Computed values

Formula & Functional & Remark & Result \\
\hline
SiO$_{2}$(001) (P4$_{1}$2$_{1}$2)/TiN(100) interface & r²SCAN+rVV10 & this method missed its lab check & static relative permittivity of the film normal to the interface 3.87 \\
I-42d AgGaS2(110) on I-42d MgSiAs2(110) & HSE06 & not checked against measurements & VBO (AgGaS$_{2}$ − MgSiAs$_{2}$) -0.76 eV; CBO (AgGaS$_{2}$ − MgSiAs$_{2}$) -0.23 eV \\